DFT results

HSE06 predicts that a complex of magnesium on the silicon site and an oxygen vacancy defect (Mg_{Si}–Vac_{O}) in alpha-quartz SiO2 (space group P3_221) (N↑ − N↓ equivalent to 0 μB at q = 0 and 1 μB at q = -1, higher-lying local minimum at q = -1) (remark: from an extrapolated curve; such values missed their lab check) has a relaxation energy (charge -1, from the geometry of charge 0) of 3.54 eV.